Calculated properties

At the r2SCAN level, MgZrN2 in R-3m, #166 shows a rigidity modulus of 134 GPa and an E of 325 GPa.
According to r2SCAN, AlB2-type yttrium diboride has an enthalpy of formation of -0.63 eV/atom.